DFT results

DFT-PBEsol run on Zn₃HgSe₂Te₂ [No. 156], uniaxially strained by -1.5% along [112̄0] finished: lowest ω_opt(Γ) (< 0 if imaginary) = 20.06 cm^-1
DFT-r2SCAN run on Zn₅S₂Se₃ [No. 160] finished: lowest ω_opt(Γ) (< 0 if imaginary) = 40.55 cm^-1, direction-averaged lattice contribution to the thermal conductivity at room temperature = 13.85 W/mK, κ_ph(300 K) perpendicular to the c axis = 15.24 W/mK, lattice thermal conductivity (κ_xx + κ_yy + κ_zz)/3 at room temperature with one isotope per element = 14.43 W/mK
DFT-r2SCAN run on Ti₃ZrHf₂N₆ [No. 12], uniaxially strained by -1.6% along [100] finished: lowest ω_opt(Γ) (< 0 if imaginary) = 91.47 cm^-1
DFT-r2SCAN run on GaAl2As2Sb [I-4m2], at 3 GPa (remark: doubtful: the result may have an error that comes from the set-up or the analysis) finished: lowest ω_opt(Γ) (< 0 if imaginary) = 71.32 cm^-1